DFT results

At the r2SCAN + transition-state theory with a kT/h prefactor level, a dangling bond of N3≡Si• type near the Si3N4 interface with both polar faces of GaN (1.0 Å into the amorphous Si3N4 from interface 2, the N face, (000-1), of GaN against Si3N4, total charge 0, reaction: Si• + HF → Si-F + H) (remark: one path at one site in one model; the released atom ends up bonded, not free; not checked against measurements) shows a common logarithm of the forward rate coefficient in s⁻¹, with zero-point correction, at 125 °C of 9.6 and a common logarithm of the forward rate coefficient in s⁻¹, with zero-point correction, at 400 °C of 11.2.